DFT-PBEsol run on chalcopyrite silver aluminum telluride, point defect Mo_Al, 1 in 8 finished: cell spin magnetic moment = 1 μ_B, max. atomic spin moment ms = 0.694 μ_B
DFT-r2SCAN run on tetragonal Li2MnSnSe4 (space group I-4, tetragonal), point defect Cr_Mn, 1 in 4 finished: cell spin magnetic moment = 1 μ_B, max. atomic spin moment ms = 4.425 μ_B
DFT-r2SCAN run on Sr4CaS5 (space group I4/mmm), neutral S vacancy (next to 1 Ca and 5 Sr), 30-atom cell finished: cell spin magnetic moment = 0.000 μ_B, max. atomic spin moment ms = 0.000 μ_B
DFT (LDA) run on cubic Ca6SnO8 (space group Fm-3m, cubic), point defect P_O (6-fold site), 1 in 16 finished: cell spin magnetic moment = 1 μ_B, max. atomic spin moment ms = 0.619 μ_B
DFT-PBEsol run on HfZr2S6, point defect Sb_Hf in a sheet, 1 in 4 (remark: doubtful: the k-mesh, or the interpolation on it, may be too coarse) finished: cell spin magnetic moment = 0.495 μ_B, max. atomic spin moment ms = 0.054 μ_B
DFT-HSE06 run on hexagonal LaZn3N3 (space group P63/mmc, hexagonal), point defect V_N× (3-fold site), 42-atom cell (remark: doubtful) finished: cell spin magnetic moment = 0.500 μ_B, max. atomic spin moment ms = 0.074 μ_B
DFT-PBEsol run on MAX-phase Ti2GaN, point defect Fe_Ga, 1 in 8 (remark: doubtful) finished: cell spin magnetic moment = 1.354 μ_B
DFT-PBEsol run on rhombohedral MnCr2TiSe6 (space group R3, rhombohedral), point defect Sn_Cr (site 1 of 2), 1 in 6 finished: cell spin magnetic moment = 0.996 μ_B, max. atomic spin moment ms = 3.654 μ_B
r²SCAN+rVV10 run on theta-aluminum oxide, point defect Pb_Al (4-fold site), 1 in 16 (remark: doubtful: the cell isn't fully relaxed) finished: cell spin magnetic moment = 1 μ_B, max. atomic spin moment ms = 0.185 μ_B
SCAN+rVV10 run on wolframite-type magnesium molybdate (space group P2/c, monoclinic), point defect Ag_Mg, 1 in 4 finished: cell spin magnetic moment = 1 μ_B, max. atomic spin moment ms = 0.491 μ_B
DFT-PBEsol run on A15 V3Au (space group Pm-3n), Hf substituting for V, 1 in 24 (remark: doubtful) finished: cell spin magnetic moment = 2.76 μ_B
r²SCAN+rVV10 run on rhombohedral K2TlGaF6 (space group R-3, rhombohedral), point defect Se_F, 1 in 18 finished: cell spin magnetic moment = 1 μ_B, max. atomic spin moment ms = 0.477 μ_B
DFT-PBEsol run on triclinic CaGe2O5, point defect Cr_Ca, 1 in 4 finished: cell spin magnetic moment = 3.932 μ_B, max. atomic spin moment ms = 3.150 μ_B
MVS run on SrBi2O4 (space group C2/m), Ru substituting for Bi (site 2 of 2), 1 in 8 finished: cell spin magnetic moment = 0.997 μ_B, max. atomic spin moment ms = 0.820 μ_B
TASK run on elpasolite cesium sodium yttrium chloride, point defect Se_Cl, 1 in 24 finished: cell spin magnetic moment = 0.997 μ_B, max. atomic spin moment ms = 0.536 μ_B
DFT-r2SCAN run on tetragonal perovskite PTO, point defect As_O (1-fold site), 1 in 18 finished: cell spin magnetic moment = 1 μ_B, max. atomic spin moment ms = 0.314 μ_B